Computed values

r2SCAN+rVV10 predicts that the etch step (*Si)GeBr3 → *SiBr + GeBr2(g) (GeBr2 leaving) on H-terminated Si(111) with one H per top-layer Si atom (in-plane supercell area: 1.15 nm2) (remark: this method missed its lab check on barriers) has a reaction barrier of 1.08 eV and an activation energy of the reverse reaction, measured from the adsorbed products of 0.67 eV.